## GeTeSe (C2/m, #12)
r2SCAN+rVV10 results
Ge 4s orbital occupancy per atom: 1.4
DOS-weighted average of E − EF over occupied Ge 4s states: -9.97 eV
Ge 4p orbital occupancy per atom: 2.3
Te 5s orbital occupancy per atom: 1.8
DOS-weighted average of E − EF over occupied Te 5s states: -11.53 eV
Te 5p orbital occupancy per atom: 4.1

## AuPdHfSc (F-43m, #216)
r²SCAN results
Sc 3d orbital occupancy per atom: 1.8
DOS-weighted average of E − EF over occupied Sc 3d states: -2.53 eV
Hf 5d orbital occupancy per atom: 3.0
DOS-weighted average of E − EF over occupied Hf 5d states: -2.70 eV
Pd 4d orbital occupancy per atom: 9.2
DOS-weighted average of E − EF over occupied Pd 4d states: -3.66 eV

## InAgCaF6 (P42nm, #102)
r²SCAN results
Ag 4d orbital occupancy per atom: 10
mean energy of the filled silver 4d states measured from the valence band edge: -0.73 eV
In 5s orbital occupancy per atom: 0.4
mean energy of the filled indium 5s states measured from the valence band edge: -6.54 eV
In 5p orbital occupancy per atom: 0.5
mean energy of the filled indium 5p states measured from the valence band edge: -4.98 eV

## ZnFe2Se4O12 (Pc, #7)
r2SCAN+U results
O 2p orbital occupancy per atom: 5.0
mean energy of the filled oxygen 2p states measured from the valence band edge: -2.93 eV

## FeCuSb2 (P-3m1)
r²SCAN results
Fe 3d orbital occupancy per atom: 6.8
DOS-weighted average of E − EF over occupied Fe 3d states: -2.89 eV
Cu 3d orbital occupancy per atom: 9.7
DOS-weighted average of E − EF over occupied Cu 3d states: -3.37 eV
Sb 5s orbital occupancy per atom: 1.8
DOS-weighted average of E − EF over occupied Sb 5s states: -9.62 eV

## AlGaPtSc (Cmc21, #36)
r²SCAN results
Sc 3d orbital occupancy per atom: 1.8
DOS-weighted average of E − EF over occupied Sc 3d states: -2.09 eV
Pt 5d orbital occupancy per atom: 9.0
DOS-weighted average of E − EF over occupied Pt 5d states: -4.10 eV
Ga 4s orbital occupancy per atom: 1.1
DOS-weighted average of E − EF over occupied Ga 4s states: -7.01 eV

## GaZr3P (Cmcm, #63)
r²SCAN results
P 3p orbital occupancy per atom: 3.6
DOS-weighted average of E − EF over occupied P 3p states: -3.96 eV

## Rb3GaPb4 (Pmmn)
r²SCAN results
Rb 4p orbital occupancy per atom: 6.0
DOS-weighted average of E − EF over occupied Rb 4p states: -13.09 eV
Ga 4s orbital occupancy per atom: 1.2
DOS-weighted average of E − EF over occupied Ga 4s states: -6.13 eV
Ga 4p orbital occupancy per atom: 2.2
DOS-weighted average of E − EF over occupied Ga 4p states: -2.88 eV